MACE-MPA-0 (machine-learned potential) run on orthorhombic CuLiS₂ [Pnnm] finished: mean atomic volume = 17.0 A^3/atom